First-principles data

TaRhPt2 in Cmcm, no. 63 by r²SCAN => density 18.45 g/cm³, energy above competing phases -24 meV/atom, cohesive energy 6.94 eV/atom, states at Fermi level 0.17 per eV per atom
Cs3Sb7 in P2_1/m, no. 11 by r²SCAN => density 4.12 g/cm³, energy above competing phases 28 meV/atom, cohesive energy 2.37 eV/atom
2H-MoTe2 in P6_3/mmc, no. 194 by r2SCAN+rVV10 => density 7.57 g/cm³, energy above competing phases -79 meV/atom, cohesive energy 3.98 eV/atom; vs measured: density = 7.7 g/cm³, cohesive energy = 4.05 eV per atom (heats of formation)
Mn4NiSiP4 in I-42m, no. 121 by r²SCAN => density 4.42 g/cm³, energy above competing phases 202 meV/atom, cohesive energy 3.92 eV/atom
NaTh7 in Fm-3m by r2SCAN+rVV10 => density 11.04 g/cm³, energy above competing phases 187 meV/atom, cohesive energy 5.51 eV/atom, states at Fermi level 1.25 per eV per atom
RuBe2 in P-62m, no. 189 by r²SCAN => density 6.94 g/cm³, cohesive energy 5.06 eV/atom, states at Fermi level 0.10 per eV per atom
AgGaSiSe4 in I-4, no. 82 by r2SCAN+rVV10 => density 4.97 g/cm³, energy above competing phases -3 meV/atom, cohesive energy 3.63 eV/atom; vs measured: AgGaSiSe4 (orthorhombic): density = 5.003 g/cm³ (180 K, calculated from X-ray cell)
AgBiTe2 in P6_3mc, no. 186 by r2SCAN+rVV10 => density 8.13 g/cm³, energy above competing phases 19 meV/atom, cohesive energy 2.86 eV/atom; vs measured: AgBiTe2 (room-temperature phase, hexagonal): density = 8.3 g/cm³ (298 K, not thermodynamically stable, X-ray)
Li3Mn5N8 in R-3m, no. 166 by r²SCAN => density 4.96 g/cm³, energy above competing phases 43 meV/atom, cohesive energy 4.23 eV/atom, states at Fermi level 0.36 per eV per atom
TlNbS3 in Cmc21 by r²SCAN => density 5.16 g/cm³, cohesive energy 4.33 eV/atom
Cs3Ni2O5 in Cm, no. 8 by r2SCAN+U => density 4.15 g/cm³, energy above competing phases 127 meV/atom
Ba2Ac3As4 in R-3m by r²SCAN => density 5.85 g/cm³, energy above competing phases 15 meV/atom, cohesive energy 4.45 eV/atom, states at Fermi level 0.24 per eV per atom